First-principles data

Compound & Space group & Case & Theory & Remark & Result \\
\hline
Y5Cu4Ga & P4/mmm & - & PET-MAD-S 1.6 (machine-learned potential) & - & Voigt–Reuss–Hill shear modulus 31.75 GPa; Hill Young's modulus E$_H$ 82.43 GPa; elastic stiffness constant C$_{11}$ 109.6 GPa; elastic stiffness constant C$_{12}$ 45.95 GPa; elastic stiffness constant C$_{13}$ 48.05 GPa; elastic stiffness constant C$_{33}$ 109.2 GPa \\
ordered Hf$_{0.5}$Zr$_{0.5}$SSe & #10 & - & DFT (LDA) & - & Voigt–Reuss–Hill shear modulus 31.72 GPa; Hill Young's modulus E$_H$ 77.20 GPa; Poisson's ratio (Hill) 0.217 \\
CSe$_2$ & #136 & at 1.5 GPa & r2SCAN+D3(BJ) & - & Voigt–Reuss–Hill shear modulus 3.73 GPa; Hill Young's modulus E$_H$ 10.30 GPa; elastic stiffness constant C$_{11}$ 15.44 GPa; elastic stiffness constant C$_{12}$ 14.40 GPa; elastic stiffness constant C$_{13}$ 12.49 GPa \\
Ti6Cr5Al & Immm & - & SevenNet-0 (machine-learned potential) & - & Voigt–Reuss–Hill shear modulus 19.61 GPa; Hill Young's modulus E$_H$ 56.49 GPa; Poisson's ratio (Hill) 0.440; polycrystalline longitudinal sound velocity 5.737 km s⁻¹; transverse elastic wave velocity in the polycrystal 1.879 km s⁻¹; elastic-constant Debye temperature T$_D$ 262.3 K \\
ordered In$_{0.5}$Al$_{0.5}$P$_{0.5}$Sb$_{0.5}$ & #156 & - & SevenNet-l3i5 (machine-learned potential) & - & Voigt–Reuss–Hill shear modulus 24.32 GPa; Hill Young's modulus E$_H$ 62.62 GPa; elastic stiffness constant C$_{11}$ 79.34 GPa; elastic stiffness constant C$_{12}$ 30.48 GPa; elastic stiffness constant C$_{13}$ 30.51 GPa; elastic stiffness constant C$_{33}$ 103.3 GPa \\
Zn$_2$RuTi$_3$ & #139 & I4/mmm chemical order, 67% hetero-pairs & PET-OMat-S (machine-learned potential) & - & Voigt–Reuss–Hill shear modulus 39.87 GPa; Hill Young's modulus E$_H$ 109.0 GPa; max. Γ phonon freq. (computed cell) 290.4 cm⁻¹; energy relative to the P4/mmm ordering 45.71 meV/atom; Poisson's ratio (Hill) 0.367; polycrystalline longitudinal sound velocity 5.284 km s⁻¹ \\
NbNi3 & R-3m & - & SevenNet-l3i5 (machine-learned potential) & - & Voigt–Reuss–Hill shear modulus 43.41 GPa; Hill Young's modulus E$_H$ 121.9 GPa; energy per atom referenced to the I4/mmm structure 44.10 meV/atom; Poisson's ratio (Hill) 0.404; polycrystalline longitudinal sound velocity 5.465 km s⁻¹; transverse elastic wave velocity in the polycrystal 2.194 km s⁻¹ \\
ordered Cd$_{0.25}$Hg$_{0.25}$Zn$_{0.5}$S & #6 & keeping the CdHgZn$_2$Se$_4$ lattice & DFT-PBEsol & - & Voigt–Reuss–Hill shear modulus 23.43 GPa; Hill Young's modulus E$_H$ 56.93 GPa; Poisson's ratio (Hill) 0.215; polycrystalline longitudinal sound velocity 3.707 km s⁻¹; transverse elastic wave velocity in the polycrystal 2.234 km s⁻¹ \\
CdCu$_2$SiS$_3$Te & #8 & - & PET-MAD-S 1.6 (machine-learned potential) & - & Voigt–Reuss–Hill shear modulus 25.02 GPa; Hill Young's modulus E$_H$ 66.82 GPa; Poisson's ratio (Hill) 0.336; polycrystalline longitudinal sound velocity 4.569 km s⁻¹; transverse elastic wave velocity in the polycrystal 2.273 km s⁻¹; elastic-constant Debye temperature T$_D$ 275.0 K \\
InAl3STe5 & Cm & on the lattice of InSb3STe5 & r2SCAN+rVV10 & doubtful: a control may not isolate what it is meant to, or may not be quite as described & Voigt–Reuss–Hill shear modulus 11.02 GPa; Hill Young's modulus E$_H$ 26.64 GPa \\
ordered Na$_{2.5}$Li$_{0.5}$Sb$_{0.5}$As$_{0.5}$ & #160 & - & PET-OMat-S (machine-learned potential) & - & Voigt–Reuss–Hill shear modulus 7.44 GPa; Hill Young's modulus E$_H$ 19.66 GPa; elastic stiffness constant C$_{11}$ 36.12 GPa; elastic stiffness constant C$_{12}$ 20.03 GPa; elastic stiffness constant C$_{13}$ 4.66 GPa; elastic stiffness constant C$_{33}$ 36.14 GPa \\
Fe$_4$LaCaSi$_4$ & #123 & keeping the CaLaFe$_4$Ge$_4$ lattice & SevenNet-0 (machine-learned potential) & - & Voigt–Reuss–Hill shear modulus 28.28 GPa; Hill Young's modulus E$_H$ 69.81 GPa; elastic stiffness constant C$_{11}$ 122.5 GPa; elastic stiffness constant C$_{12}$ 41.12 GPa; elastic stiffness constant C$_{13}$ 28.84 GPa; elastic stiffness constant C$_{33}$ 35.21 GPa \\
Bi$_6$O$_8$S & #148 & - & SevenNet-l3i5 (machine-learned potential) & - & Voigt–Reuss–Hill shear modulus 18.42 GPa; Hill Young's modulus E$_H$ 37.41 GPa; elastic stiffness constant C$_{11}$ 51.97 GPa; elastic stiffness constant C$_{12}$ -5.60 GPa; elastic stiffness constant C$_{13}$ -1.83 GPa; elastic stiffness constant C$_{33}$ 32.50 GPa \\
Ga$_4$P$_3$N & #221 & - & GFN1-xTB (tight binding) & - & Voigt–Reuss–Hill shear modulus 41.31 GPa; Hill Young's modulus E$_H$ 106.7 GPa; elastic stiffness constant C$_{11}$ 165.2 GPa; elastic stiffness constant C$_{12}$ 45.25 GPa; elastic stiffness constant C$_{44}$ 32.05 GPa; Poisson's ratio (Hill) 0.291 \\
ordered InP$_{0.5}$As$_{0.25}$Sb$_{0.25}$ & #156 & - & PET-OMat-S (machine-learned potential) & - & Voigt–Reuss–Hill shear modulus 19.30 GPa; Hill Young's modulus E$_H$ 50.94 GPa; elastic stiffness constant C$_{11}$ 74.74 GPa; elastic stiffness constant C$_{12}$ 33.53 GPa; elastic stiffness constant C$_{13}$ 29.30 GPa; elastic stiffness constant C$_{33}$ 90.04 GPa \\
Al4B2As5Sb & P3m1 & - & SevenNet-0 (machine-learned potential) & - & Voigt–Reuss–Hill shear modulus 28.06 GPa; Hill Young's modulus E$_H$ 74.13 GPa; elastic stiffness constant C$_{11}$ 99.64 GPa; elastic stiffness constant C$_{12}$ 44.38 GPa; elastic stiffness constant C$_{13}$ 47.16 GPa; elastic stiffness constant C$_{33}$ 157.3 GPa \\